Calculated properties

Formula & Theory & Combined strain and steric hindrance energy [eV per dimer] & Ionisation energy [eV] \\
\hline
H–Si–O–Si(O)(O)–OCH3 dimer under +2% strain & PBE & 0.17 & 4.06 \\
F–Si(O)–CH2–Si–Br dimers at +1% strain & PBE & 1.17 & 5.35 \\
surface of Cl–Si(O)–CH2–Si–OH dimers strained by +1.2% & PBE & 0.91 & 5.26 \\
Cl–Si–Si–H dimers & PBE & 0.05 & 5.31 \\